- GaSe (space group P-6m2), Ir substituting for Ga (site 1 of 2), 1 in 16: r2SCAN+rVV10 lattice constant a 3.770 Å, cell parameter along the c axis 15.85 Å, average distance from the impurity site to the 4 nearest atoms 2.379 Å, relative variation of the volume per atom -0.644 %
- delafossite PtCoO2, Pt-site vanadium, 1-in-7 replacement: r²SCAN lattice constant a 2.818 Å, cell parameter along the c axis 17.83 Å, average distance from the impurity site to the 2 nearest atoms 1.989 Å, relative variation of the volume per atom -0.049 %
- ordered In0.5Ga0.5As0.5Sb0.5 (space group P4mm): r²SCAN lattice constant a 3.865 Å, cell parameter along the c axis 6.975 Å
- Co2 Fe4 Mn1 (space group Fmm2), Fe-site Ru (next to 6 Fe and 2 Mn), 25% Ru doping: GGA-PBEsol (remark: doubtful) lattice constant a 2.677 Å, b-axis lattice constant 4.221 Å, cell parameter along the c axis 28.01 Å, average distance from the impurity site to the 8 nearest atoms 2.509 Å, relative variation of the volume per atom 4.266 %
- pyrite-type zinc dioxide, Zn-site Fe, 25% Fe doping: r²SCAN lattice constant a 4.818 Å, average distance from the impurity site to the 6 nearest atoms 1.839 Å, relative variation of the volume per atom -3.350 %
- ordered TiPtGe0.6Si0.4 (space group Imm2): r²SCAN lattice constant a 4.181 Å, b-axis lattice constant 20.91 Å, cell parameter along the c axis 5.918 Å
- Mo3Cr (space group P4/mmm), Nb substituting for Mo (14-fold site), 1 in 24: r²SCAN lattice constant a 3.088 Å, cell parameter along the c axis 6.167 Å, average distance from the impurity site to the 14 nearest atoms 2.868 Å, relative variation of the volume per atom 0.431 %
- P3 Rb1 Zn4 (space group R-3m), P-site S (4-fold site), 1-in-12 replacement: r²SCAN lattice constant a 4.061 Å, cell parameter along the c axis 34.64 Å, average distance from the impurity site to the 4 nearest atoms 2.488 Å, relative variation of the volume per atom 0.034 %
- SrFe2P4 (space group I4/mmm), Se substituting for P, 1 in 16: r²SCAN lattice constant a 6.656 Å, cell parameter along the c axis 5.327 Å, average distance from the impurity site to the 4 nearest atoms 2.371 Å, relative variation of the volume per atom 1.740 %
- Cu2 Ge1 S2 Te2 Zn1 (space group C2), S-site Se, 1-in-8 replacement: r²SCAN lattice constant a 12.59 Å, b-axis lattice constant 5.675 Å, cell parameter along the c axis 5.667 Å, average distance from the impurity site to the 4 nearest atoms 2.428 Å, relative variation of the volume per atom 1.028 %
- 6H-ZnS (space group P63mc): r²SCAN lattice constant a 3.809 Å, cell parameter along the c axis 18.68 Å; vs experiment: a = 3.82, c = 18.71 Å (6H)
- K3 Nb2 O9 Ta1 (space group Pm), O-site N (site 3 of 9), 1-in-18 replacement: HSE lattice constant a 3.998 Å, b-axis lattice constant 3.992 Å, cell parameter along the c axis 12.22 Å, average distance from the impurity site to the 2 nearest atoms 2.051 Å, relative variation of the volume per atom 1.116 %
- HfTi5N5 (space group P-1): r²SCAN lattice constant a 4.311 Å, b-axis lattice constant 5.259 Å, cell parameter along the c axis 6.043 Å
- Ca1 La2 Pd2 (space group P4/mbm): r²SCAN lattice constant a 8.072 Å, cell parameter along the c axis 4.159 Å
- Mo4 Ta1 (space group I4/mmm): r²SCAN lattice constant a 3.172 Å, cell parameter along the c axis 15.95 Å
- ordered ZnSe0.5Te0.5 (space group R3m): r²SCAN lattice constant a 4.171 Å, cell parameter along the c axis 81.58 Å